Calculated properties

We ran r²SCAN on Mo (bcc) sigma-5 (310)[001] symmetric tilt boundary containing C (0.78 nm² per solute atom) (remark: this method missed its lab check) and found that its segregation energy from an interstitial site in bulk Mo (negative if bound) (most stable site) is -2.31 eV.
When interfacial C in the Mo(110)/N-TaN(0001) coincidence interface (N-terminated TaN, WC structure type) (Γ = 1/1.05 atoms/nm², 15:14 interface supercell, twisted by 0.4°, TaN lattice strained 1.4% and -0.7%) is calculated with GGA-PBEsol (remark: not checked against measurements; an idealized interface, with no sites tried inside the TaN), the segregation energy from an interstitial site in bulk Mo (negative if bound) (most stable site) is -1.98 eV.
We ran r²SCAN on C-segregated Mo(110)/TiN(001) coincidence interface (Γ = 1/0.84 atoms/nm², 12:10 interface supercell, twisted by 26.2°, TiN lattice strained -1.9% and -4.1%) (remark: not checked against measurements; an idealized interface, with no sites tried inside the TiN) and found that its segregation energy from an interstitial site in bulk Mo (negative if bound) (most stable site) is -2.68 eV.
When C at the coincidence-site interface formed by joining Mo(110) to Ru(0001) (A = 1.05 nm² per solute, coincidence lattice of 15:16 surface meshes, azimuthal rotation 24.7°, Ru strained by 3% and 0.9%) is calculated with RPBE (remark: not checked against measurements; an idealized interface, with no sites tried inside the Ru), the segregation energy from an interstitial site in bulk Mo (negative if bound) (most stable site) is -1.06 eV.